Within r²SCAN+rVV10, a shorted capacitor of tetragonal (P4mm) PbTiO3 (001) between Ir-ended IrAl(001) electrodes (16 cation planes thick, ending in TiO2 below and PbO above, CsCl-type IrAl strained to fit the film, abrupt single-domain model) (remark: not checked against measurements) is found to have an electrode ε_2 (lower principal value, matched to film, tensile +) of -8.3 % and a maximum in-plane principal strain applied to the electrode to match the film (positive for tension) of -8.3 %. a short-circuited SrRuO3/BaTiO3/SrRuO3 (001) capacitor with a tetragonal P4mm film and RuO2-terminated electrodes (13 cation planes thick, ending in BaO, cubic perovskite SrRuO3 strained to fit the film, abrupt single-domain model) was studied in r²SCAN+rVV10 (remark: not checked against measurements), where its electrode ε_2 (lower principal value, matched to film, tensile +) equals 1.2 % and its maximum in-plane principal strain applied to the electrode to match the film (positive for tension) equals 1.2 %. Within r²SCAN+rVV10, a shorted capacitor of wurtzite Zn0.67Mg0.33O (0001) between Ta-ended TaN(111) electrodes (8 cation planes thick, ordered alloy with zigzag chains of the rarer cation, rock-salt TaN strained to fit the film, single domain) (remark: not checked against measurements) is found to have an electrode ε_2 (lower principal value, matched to film, tensile +) of 4.4 % and a maximum in-plane principal strain applied to the electrode to match the film (positive for tension) of 4.4 %. a short-circuited metal-insulator-metal stack (metal: Rh(111), insulator: wurtzite ZnO(0001)) (8 cation planes thick, fcc Rh strained to fit the film, abrupt single-domain model) was studied in r²SCAN+rVV10 (remark: not checked against measurements), where its electrode ε_2 (lower principal value, matched to film, tensile +) equals 4.1 % and its maximum in-plane principal strain applied to the electrode to match the film (positive for tension) equals 4.1 %. a polar Pca2_1 Hf0.5Zr0.5O2(001) slab between the (110) faces of two vanadium electrodes shorted together (8 cation planes thick, ordered alloy, bcc V strained to fit the film, abrupt single-domain model, polarization counted from cubic fluorite) was studied in r²SCAN+rVV10 (remark: not checked against measurements), where its electrode ε_2 (lower principal value, matched to film, tensile +) equals 1.7 % and its maximum in-plane principal strain applied to the electrode to match the film (positive for tension) equals 3.5 %. a short-circuited metal-insulator-metal stack (metal: Rh(110), insulator: wurtzite AlN(0001)) (8 cation planes thick, fcc Rh strained to fit the film, abrupt single-domain model) was studied in r²SCAN+rVV10 (remark: not checked against measurements), where its electrode ε_2 (lower principal value, matched to film, tensile +) equals 0.1 % and its maximum in-plane principal strain applied to the electrode to match the film (positive for tension) equals 2.1 %.